First-principles data

tetragonal Mg₂Pd₅P₂ in P4/mmm, no. 123, partner: Cu(001), face: (0 0 1); a learned potential, on a structure that it relaxed and DFT didn't; interfacial work of adhesion to (001)-oriented copper, with both relaxation and energies from an ML potential rather than DFT 2.54 J/m^2; wetting ratio with the copper (001) surface predicted by a machine-learning force field on a geometry optimised by that force field and not by DFT 0.67